According to PBEsol (partly with r2SCAN force constants) + T-matrix and Boltzmann transport, interstitial Mg in diamond-cubic Ge (Fd-3m) (charge +2, no free-carrier scattering, 1e20 defects/cm³) (remark: the same calculation in r2SCAN missed its lab check on dopants that give free carriers; the host's gap nearly or wholly closes in this functional) has a mode-averaged phonon-defect scattering rate at 0.5 THz with only the interatomic force constants (IFCs) perturbed of 0.0032 ns⁻¹, a mode-averaged phonon-defect scattering rate at 1 THz with only the interatomic force constants (IFCs) perturbed of 0.079 ns⁻¹, a mode-averaged phonon-defect scattering rate at 1.5 THz with only the interatomic force constants (IFCs) perturbed of 1.3 ns⁻¹, a mode-averaged phonon-defect scattering rate at 2 THz with only the interatomic force constants (IFCs) perturbed of 18 ns⁻¹, a mode-averaged phonon-defect scattering rate at 3 THz with only the interatomic force constants (IFCs) perturbed of 47 ns⁻¹ and a mode-averaged phonon-defect scattering rate at 4 THz with only the interatomic force constants (IFCs) perturbed of 59 ns⁻¹.
At the r2SCAN + T-matrix and Boltzmann transport level, Fe_Si in 4H-SiC (4H polytype, hexagonal (h) Si site, charge +1, 1 unpaired electron, no free-carrier scattering, 1e20 defects/cm³) (remark: this method missed its lab check on dopants that give free carriers; the defect's scattering is probably a little low; leaves out scattering by the defect's spin or reorientation) shows a mode-averaged phonon-defect scattering rate at 2 THz with only the interatomic force constants (IFCs) perturbed of 0.067 ns⁻¹, a mode-averaged phonon-defect scattering rate at 3 THz with only the interatomic force constants (IFCs) perturbed of 0.33 ns⁻¹, a mode-averaged phonon-defect scattering rate at 4 THz with only the interatomic force constants (IFCs) perturbed of 1.0 ns⁻¹, a mode-averaged phonon-defect scattering rate at 6 THz with only the interatomic force constants (IFCs) perturbed of 5.5 ns⁻¹, a mode-averaged phonon-defect scattering rate at 8 THz with only the interatomic force constants (IFCs) perturbed of 53 ns⁻¹ and a mode-averaged phonon-defect scattering rate at 12 THz with only the interatomic force constants (IFCs) perturbed of 58 ns⁻¹.
According to PBEsol (partly with r2SCAN force constants) + T-matrix and Boltzmann transport, As_i in BN (F-43m) (charge +3, no free-carrier scattering, 1e20 defects/cm³) (remark: the same calculation in r2SCAN missed its lab check on dopants that give free carriers; the defect's scattering is probably a little low) has a mode-averaged phonon-defect scattering rate at 3 THz with only the interatomic force constants (IFCs) perturbed of 1.4 ns⁻¹, a mode-averaged phonon-defect scattering rate at 4 THz with only the interatomic force constants (IFCs) perturbed of 4.9 ns⁻¹, a mode-averaged phonon-defect scattering rate at 6 THz with only the interatomic force constants (IFCs) perturbed of 40 ns⁻¹, a mode-averaged phonon-defect scattering rate at 8 THz with only the interatomic force constants (IFCs) perturbed of 250 ns⁻¹, a mode-averaged phonon-defect scattering rate at 12 THz with only the interatomic force constants (IFCs) perturbed of 250 ns⁻¹ and a mode-averaged phonon-defect scattering rate at 16 THz with only the interatomic force constants (IFCs) perturbed of 160 ns⁻¹.
At the PBEsol (partly with r2SCAN force constants) + T-matrix and Boltzmann transport level, S_O in α-Al2O3 (neutral, 1e20 defects/cm³) (remark: the same calculation in r2SCAN missed its lab check) shows a mode-averaged phonon-defect scattering rate at 2 THz with only the interatomic force constants (IFCs) perturbed of 0.30 ns⁻¹, a mode-averaged phonon-defect scattering rate at 3 THz with only the interatomic force constants (IFCs) perturbed of 1.7 ns⁻¹, a mode-averaged phonon-defect scattering rate at 4 THz with only the interatomic force constants (IFCs) perturbed of 6.2 ns⁻¹, a mode-averaged phonon-defect scattering rate at 6 THz with only the interatomic force constants (IFCs) perturbed of 93 ns⁻¹, a mode-averaged phonon-defect scattering rate at 8 THz with only the interatomic force constants (IFCs) perturbed of 130 ns⁻¹ and a mode-averaged phonon-defect scattering rate at 12 THz with only the interatomic force constants (IFCs) perturbed of 160 ns⁻¹.
According to HSE06 (partly with r2SCAN force constants) + T-matrix and Boltzmann transport, Sn_Hf in m-HfO2 (charge -2, no free-carrier scattering, 1e20 defects/cm³) (remark: the same calculation in r2SCAN missed its lab check on dopants that give free carriers; the defect's scattering is probably a little low; the host's anharmonic force constants fit less well than usual) has a mode-averaged phonon-defect scattering rate at 1.5 THz with only the interatomic force constants (IFCs) perturbed of 6.1 ns⁻¹, a mode-averaged phonon-defect scattering rate at 2 THz with only the interatomic force constants (IFCs) perturbed of 27 ns⁻¹, a mode-averaged phonon-defect scattering rate at 3 THz with only the interatomic force constants (IFCs) perturbed of 84 ns⁻¹, a mode-averaged phonon-defect scattering rate at 4 THz with only the interatomic force constants (IFCs) perturbed of 76 ns⁻¹, a mode-averaged phonon-defect scattering rate at 6 THz with only the interatomic force constants (IFCs) perturbed of 95 ns⁻¹ and a mode-averaged phonon-defect scattering rate at 8 THz with only the interatomic force constants (IFCs) perturbed of 130 ns⁻¹.
According to r2SCAN + T-matrix and Boltzmann transport, N_O in β-Ga2O3 (C2/m) (threefold (two tetrahedral Ga neighbors) O site, charge +1, N relaxed off the site, no free-carrier scattering, 1e20 defects/cm³) (remark: this method missed its lab check on dopants that give free carriers; the defect's scattering is probably a little low; the longest shear waves are probably too slow) has a mode-averaged phonon-defect scattering rate at 1 THz with only the interatomic force constants (IFCs) perturbed of 0.18 ns⁻¹.
According to PBEsol (partly with r2SCAN force constants) + T-matrix and Boltzmann transport, Be_Zn in zincite (ZnO) (neutral, 1e20 defects/cm³) (remark: the same calculation in r2SCAN missed its lab check) has a mode-averaged phonon-defect scattering rate at 1.5 THz with only the interatomic force constants (IFCs) perturbed of 1.4 ns⁻¹, a mode-averaged phonon-defect scattering rate at 2 THz with only the interatomic force constants (IFCs) perturbed of 3.6 ns⁻¹, a mode-averaged phonon-defect scattering rate at 3 THz with only the interatomic force constants (IFCs) perturbed of 26 ns⁻¹ and a mode-averaged phonon-defect scattering rate at 4 THz with only the interatomic force constants (IFCs) perturbed of 42 ns⁻¹.
At the r2SCAN + T-matrix and Boltzmann transport level, Be_Zn in ZnInGaO4 (zinc indium gallium oxide) (R3m) (ordered model, neutral, 1e20 defects/cm³) (remark: this method missed its lab check; the real, disordered material conducts heat much less well) shows a mode-averaged phonon-defect scattering rate at 0.5 THz with only the interatomic force constants (IFCs) perturbed of 0.015 ns⁻¹, a mode-averaged phonon-defect scattering rate at 1 THz with only the interatomic force constants (IFCs) perturbed of 0.16 ns⁻¹, a mode-averaged phonon-defect scattering rate at 1.5 THz with only the interatomic force constants (IFCs) perturbed of 0.81 ns⁻¹, a mode-averaged phonon-defect scattering rate at 2 THz with only the interatomic force constants (IFCs) perturbed of 1.9 ns⁻¹, a mode-averaged phonon-defect scattering rate at 3 THz with only the interatomic force constants (IFCs) perturbed of 35 ns⁻¹ and a mode-averaged phonon-defect scattering rate at 4 THz with only the interatomic force constants (IFCs) perturbed of 39 ns⁻¹.
At the r2SCAN + T-matrix and Boltzmann transport level, Sb on As's site in cubic BAs (F-43m) (neutral, 1e20 defects/cm³) (remark: this method missed its lab check) shows a mode-averaged phonon-defect scattering rate at 1.5 THz with only the interatomic force constants (IFCs) perturbed of 0.0053 ns⁻¹, a mode-averaged phonon-defect scattering rate at 2 THz with only the interatomic force constants (IFCs) perturbed of 0.019 ns⁻¹, a mode-averaged phonon-defect scattering rate at 3 THz with only the interatomic force constants (IFCs) perturbed of 0.17 ns⁻¹, a mode-averaged phonon-defect scattering rate at 4 THz with only the interatomic force constants (IFCs) perturbed of 1.6 ns⁻¹, a mode-averaged phonon-defect scattering rate at 6 THz with only the interatomic force constants (IFCs) perturbed of 6.3 ns⁻¹ and a mode-averaged phonon-defect scattering rate at 8 THz with only the interatomic force constants (IFCs) perturbed of 4.2 ns⁻¹.
At the PBEsol (partly with r2SCAN force constants) + T-matrix and Boltzmann transport level, interstitial B in zinc-blende AlAs (F-43m) (charge +1, no free-carrier scattering, 1e20 defects/cm³) (remark: the same calculation in r2SCAN missed its lab check on dopants that give free carriers; the defect's scattering is probably a little low; from a small supercell, whose images affect the defect strongly; rough, as a distortion around the defect is nearly unstable; rough, as it relaxed to another structure than r2SCAN's; that move may be an artifact of one k-point) shows a mode-averaged phonon-defect scattering rate at 0.5 THz with only the interatomic force constants (IFCs) perturbed of 0.052 ns⁻¹, a mode-averaged phonon-defect scattering rate at 1 THz with only the interatomic force constants (IFCs) perturbed of 18 ns⁻¹, a mode-averaged phonon-defect scattering rate at 1.5 THz with only the interatomic force constants (IFCs) perturbed of 7.5 ns⁻¹, a mode-averaged phonon-defect scattering rate at 2 THz with only the interatomic force constants (IFCs) perturbed of 17 ns⁻¹, a mode-averaged phonon-defect scattering rate at 3 THz with only the interatomic force constants (IFCs) perturbed of 89 ns⁻¹ and a mode-averaged phonon-defect scattering rate at 4 THz with only the interatomic force constants (IFCs) perturbed of 78 ns⁻¹.
At the PBEsol (partly with r2SCAN force constants) + T-matrix and Boltzmann transport level, P_Sb in GaSb-I (neutral, 1e20 defects/cm³) (remark: the same calculation in r2SCAN missed its lab check; the host's gap nearly or wholly closes in this functional) shows a mode-averaged phonon-defect scattering rate at 0.5 THz with only the interatomic force constants (IFCs) perturbed of 0.0094 ns⁻¹, a mode-averaged phonon-defect scattering rate at 1 THz with only the interatomic force constants (IFCs) perturbed of 0.34 ns⁻¹, a mode-averaged phonon-defect scattering rate at 1.5 THz with only the interatomic force constants (IFCs) perturbed of 12 ns⁻¹, a mode-averaged phonon-defect scattering rate at 2 THz with only the interatomic force constants (IFCs) perturbed of 24 ns⁻¹ and a mode-averaged phonon-defect scattering rate at 3 THz with only the interatomic force constants (IFCs) perturbed of 0.76 ns⁻¹.
According to r2SCAN + T-matrix and Boltzmann transport, Si_Al in zinc-blende AlP (charge +1, no free-carrier scattering, 1e20 defects/cm³) (remark: this method missed its lab check on dopants that give free carriers; the defect's scattering is probably a little low) has a mode-averaged phonon-defect scattering rate at 1 THz with only the interatomic force constants (IFCs) perturbed of 0.011 ns⁻¹, a mode-averaged phonon-defect scattering rate at 1.5 THz with only the interatomic force constants (IFCs) perturbed of 0.059 ns⁻¹, a mode-averaged phonon-defect scattering rate at 2 THz with only the interatomic force constants (IFCs) perturbed of 0.22 ns⁻¹, a mode-averaged phonon-defect scattering rate at 3 THz with only the interatomic force constants (IFCs) perturbed of 2.5 ns⁻¹, a mode-averaged phonon-defect scattering rate at 4 THz with only the interatomic force constants (IFCs) perturbed of 14 ns⁻¹ and a mode-averaged phonon-defect scattering rate at 6 THz with only the interatomic force constants (IFCs) perturbed of 32 ns⁻¹.
At the HSE06 (partly with r2SCAN force constants) + T-matrix and Boltzmann transport level, O_As in zinc-blende GaAs (charge +1, no free-carrier scattering, 1e20 defects/cm³) (remark: the same calculation in r2SCAN missed its lab check on dopants that give free carriers; the defect's scattering is probably a little low) shows a mode-averaged phonon-defect scattering rate at 0.5 THz with only the interatomic force constants (IFCs) perturbed of 0.070 ns⁻¹, a mode-averaged phonon-defect scattering rate at 1 THz with only the interatomic force constants (IFCs) perturbed of 1.7 ns⁻¹, a mode-averaged phonon-defect scattering rate at 1.5 THz with only the interatomic force constants (IFCs) perturbed of 21 ns⁻¹, a mode-averaged phonon-defect scattering rate at 2 THz with only the interatomic force constants (IFCs) perturbed of 52 ns⁻¹, a mode-averaged phonon-defect scattering rate at 3 THz with only the interatomic force constants (IFCs) perturbed of 76 ns⁻¹ and a mode-averaged phonon-defect scattering rate at 4 THz with only the interatomic force constants (IFCs) perturbed of 48 ns⁻¹.
At the HSE06 (partly with r2SCAN force constants) + T-matrix and Boltzmann transport level, P_O in bixbyite In2O3 (Ia-3) (charge +1, P relaxed off the site, no free-carrier scattering, 1e20 defects/cm³) (remark: the same calculation in r2SCAN missed its lab check on dopants that give free carriers; the defect's scattering is probably a little low) shows a mode-averaged phonon-defect scattering rate at 0.5 THz with only the interatomic force constants (IFCs) perturbed of 0.098 ns⁻¹, a mode-averaged phonon-defect scattering rate at 1 THz with only the interatomic force constants (IFCs) perturbed of 1.7 ns⁻¹, a mode-averaged phonon-defect scattering rate at 1.5 THz with only the interatomic force constants (IFCs) perturbed of 10 ns⁻¹, a mode-averaged phonon-defect scattering rate at 2 THz with only the interatomic force constants (IFCs) perturbed of 43 ns⁻¹, a mode-averaged phonon-defect scattering rate at 3 THz with only the interatomic force constants (IFCs) perturbed of 100 ns⁻¹ and a mode-averaged phonon-defect scattering rate at 4 THz with only the interatomic force constants (IFCs) perturbed of 92 ns⁻¹.
At the PBEsol (partly with r2SCAN force constants) + T-matrix and Boltzmann transport level, Te_Si in diamond cubic Si (charge +1, 1 unpaired electron, no free-carrier scattering, 1e20 defects/cm³) (remark: the same calculation in r2SCAN missed its lab check on dopants that give free carriers; leaves out scattering by the defect's spin or reorientation; from a small supercell, whose images affect the defect strongly; sensitive to a small gap between the defect's levels) shows a mode-averaged phonon-defect scattering rate at 1 THz with only the interatomic force constants (IFCs) perturbed of 0.19 ns⁻¹, a mode-averaged phonon-defect scattering rate at 1.5 THz with only the interatomic force constants (IFCs) perturbed of 1.1 ns⁻¹, a mode-averaged phonon-defect scattering rate at 2 THz with only the interatomic force constants (IFCs) perturbed of 4.9 ns⁻¹, a mode-averaged phonon-defect scattering rate at 3 THz with only the interatomic force constants (IFCs) perturbed of 140 ns⁻¹, a mode-averaged phonon-defect scattering rate at 4 THz with only the interatomic force constants (IFCs) perturbed of 79 ns⁻¹ and a mode-averaged phonon-defect scattering rate at 6 THz with only the interatomic force constants (IFCs) perturbed of 67 ns⁻¹.
According to PBEsol (partly with r2SCAN force constants) + T-matrix and Boltzmann transport, Cu_Al in AlSb (aluminum antimonide) (F-43m) (charge -2, no free-carrier scattering, 1e20 defects/cm³) (remark: the same calculation in r2SCAN missed its lab check on dopants that give free carriers; the defect's scattering is probably a little low) has a mode-averaged phonon-defect scattering rate at 0.5 THz with only the interatomic force constants (IFCs) perturbed of 0.020 ns⁻¹, a mode-averaged phonon-defect scattering rate at 1 THz with only the interatomic force constants (IFCs) perturbed of 0.49 ns⁻¹, a mode-averaged phonon-defect scattering rate at 1.5 THz with only the interatomic force constants (IFCs) perturbed of 6.9 ns⁻¹, a mode-averaged phonon-defect scattering rate at 2 THz with only the interatomic force constants (IFCs) perturbed of 20 ns⁻¹ and a mode-averaged phonon-defect scattering rate at 3 THz with only the interatomic force constants (IFCs) perturbed of 7.9 ns⁻¹.
At the PBEsol (partly with r2SCAN force constants) + T-matrix and Boltzmann transport level, C_Ge in zinc-blende GeSi (F-43m) (ordered model, neutral, 1e20 defects/cm³) (remark: the same calculation in r2SCAN missed its lab check; the real, disordered material conducts heat much less well) shows a mode-averaged phonon-defect scattering rate at 0.5 THz with only the interatomic force constants (IFCs) perturbed of 0.0016 ns⁻¹, a mode-averaged phonon-defect scattering rate at 1 THz with only the interatomic force constants (IFCs) perturbed of 0.035 ns⁻¹, a mode-averaged phonon-defect scattering rate at 1.5 THz with only the interatomic force constants (IFCs) perturbed of 0.32 ns⁻¹, a mode-averaged phonon-defect scattering rate at 2 THz with only the interatomic force constants (IFCs) perturbed of 2.7 ns⁻¹, a mode-averaged phonon-defect scattering rate at 3 THz with only the interatomic force constants (IFCs) perturbed of 62 ns⁻¹ and a mode-averaged phonon-defect scattering rate at 4 THz with only the interatomic force constants (IFCs) perturbed of 71 ns⁻¹.
At the r2SCAN + T-matrix and Boltzmann transport level, Al_Zr in m-ZrO2 (charge -1, no free-carrier scattering, 1e20 defects/cm³) (remark: this method missed its lab check on dopants that give free carriers; the defect's scattering is probably a little low; the host's anharmonic force constants fit less well than usual) shows a mode-averaged phonon-defect scattering rate at 1.5 THz with only the interatomic force constants (IFCs) perturbed of 2.1 ns⁻¹, a mode-averaged phonon-defect scattering rate at 2 THz with only the interatomic force constants (IFCs) perturbed of 8.0 ns⁻¹, a mode-averaged phonon-defect scattering rate at 3 THz with only the interatomic force constants (IFCs) perturbed of 110 ns⁻¹, a mode-averaged phonon-defect scattering rate at 4 THz with only the interatomic force constants (IFCs) perturbed of 120 ns⁻¹, a mode-averaged phonon-defect scattering rate at 6 THz with only the interatomic force constants (IFCs) perturbed of 100 ns⁻¹ and a mode-averaged phonon-defect scattering rate at 8 THz with only the interatomic force constants (IFCs) perturbed of 140 ns⁻¹.
At the r2SCAN + T-matrix and Boltzmann transport level, Cl_P in zinc-blende InP (F-43m) (charge +2, no free-carrier scattering, 1e20 defects/cm³) (remark: this method missed its lab check on dopants that give free carriers; the defect's scattering is probably a little low) shows a mode-averaged phonon-defect scattering rate at 0.5 THz with only the interatomic force constants (IFCs) perturbed of 0.095 ns⁻¹, a mode-averaged phonon-defect scattering rate at 1 THz with only the interatomic force constants (IFCs) perturbed of 2.9 ns⁻¹, a mode-averaged phonon-defect scattering rate at 1.5 THz with only the interatomic force constants (IFCs) perturbed of 49 ns⁻¹, a mode-averaged phonon-defect scattering rate at 2 THz with only the interatomic force constants (IFCs) perturbed of 49 ns⁻¹ and a mode-averaged phonon-defect scattering rate at 3 THz with only the interatomic force constants (IFCs) perturbed of 52 ns⁻¹.
According to HSE06 (partly with r2SCAN force constants) + T-matrix and Boltzmann transport, interstitial Mg in zinc-blende BP (F-43m) (charge +2, no free-carrier scattering, 1e20 defects/cm³) (remark: the same calculation in r2SCAN missed its lab check on dopants that give free carriers; from a small supercell, whose images affect the defect strongly) has a mode-averaged phonon-defect scattering rate at 1.5 THz with only the interatomic force constants (IFCs) perturbed of 0.024 ns⁻¹, a mode-averaged phonon-defect scattering rate at 2 THz with only the interatomic force constants (IFCs) perturbed of 0.076 ns⁻¹, a mode-averaged phonon-defect scattering rate at 3 THz with only the interatomic force constants (IFCs) perturbed of 0.41 ns⁻¹, a mode-averaged phonon-defect scattering rate at 4 THz with only the interatomic force constants (IFCs) perturbed of 1.4 ns⁻¹, a mode-averaged phonon-defect scattering rate at 6 THz with only the interatomic force constants (IFCs) perturbed of 10 ns⁻¹ and a mode-averaged phonon-defect scattering rate at 8 THz with only the interatomic force constants (IFCs) perturbed of 63 ns⁻¹.
At the HSE06 (partly with r2SCAN force constants) + T-matrix and Boltzmann transport level, N_O in rock-salt MgO (charge -1, no free-carrier scattering, 1e20 defects/cm³) (remark: the same calculation in r2SCAN missed its lab check on dopants that give free carriers; the defect's scattering is probably a little low) shows a mode-averaged phonon-defect scattering rate at 2 THz with only the interatomic force constants (IFCs) perturbed of 0.0073 ns⁻¹, a mode-averaged phonon-defect scattering rate at 3 THz with only the interatomic force constants (IFCs) perturbed of 0.12 ns⁻¹, a mode-averaged phonon-defect scattering rate at 4 THz with only the interatomic force constants (IFCs) perturbed of 0.72 ns⁻¹, a mode-averaged phonon-defect scattering rate at 6 THz with only the interatomic force constants (IFCs) perturbed of 7.0 ns⁻¹, a mode-averaged phonon-defect scattering rate at 8 THz with only the interatomic force constants (IFCs) perturbed of 35 ns⁻¹ and a mode-averaged phonon-defect scattering rate at 12 THz with only the interatomic force constants (IFCs) perturbed of 67 ns⁻¹.
According to PBEsol (partly with r2SCAN force constants) + T-matrix and Boltzmann transport, B_C in C (Fd-3m) (charge -1, no free-carrier scattering, 1e20 defects/cm³) (remark: the same calculation in r2SCAN missed its lab check on dopants that give free carriers) has a mode-averaged phonon-defect scattering rate at 4 THz with only the interatomic force constants (IFCs) perturbed of 0.0060 ns⁻¹, a mode-averaged phonon-defect scattering rate at 6 THz with only the interatomic force constants (IFCs) perturbed of 0.031 ns⁻¹, a mode-averaged phonon-defect scattering rate at 8 THz with only the interatomic force constants (IFCs) perturbed of 0.10 ns⁻¹, a mode-averaged phonon-defect scattering rate at 12 THz with only the interatomic force constants (IFCs) perturbed of 0.68 ns⁻¹, a mode-averaged phonon-defect scattering rate at 16 THz with only the interatomic force constants (IFCs) perturbed of 5.7 ns⁻¹ and a mode-averaged phonon-defect scattering rate at 24 THz with only the interatomic force constants (IFCs) perturbed of 12 ns⁻¹.
At the HSE06 (partly with r2SCAN force constants) + T-matrix and Boltzmann transport level, F_As in ZB InAs (neutral, F relaxed off the site, like an interstitial beside a vacancy, 1e20 defects/cm³) (remark: the same calculation in r2SCAN missed its lab check; rough, as a distortion around the defect is nearly unstable) shows a mode-averaged phonon-defect scattering rate at 0.5 THz with only the interatomic force constants (IFCs) perturbed of 0.50 ns⁻¹, a mode-averaged phonon-defect scattering rate at 1 THz with only the interatomic force constants (IFCs) perturbed of 45 ns⁻¹, a mode-averaged phonon-defect scattering rate at 1.5 THz with only the interatomic force constants (IFCs) perturbed of 64 ns⁻¹ and a mode-averaged phonon-defect scattering rate at 2 THz with only the interatomic force constants (IFCs) perturbed of 84 ns⁻¹.